DFT results

[r2SCAN] CaAl2SiS6 [P4/ncc]: shear modulus = 20 GPa, Young's modulus = 49 GPa